First-principles data

Crystal; Case; Method; Remark; Infrared intensity (per cell, field normal to the surface) [km/mol]
α-cristobalite SiO2(101) with 4.9 single silanols per nm²; band of the O-H stretch of weakly hydrogen-bonded OH bonded to Si (one mode per cell) at the reacting site after the step O-Mo(NMe2)3* → O-MoH(NMe2)2* + MeN=CH2 (earlier: Mo(NMe2)4 binds at O-H and loses NMe2 as HNMe2), 1.6 nm² cell; rev-vdW-DF2; "not checked against measurements; the product may have lower forms"; 190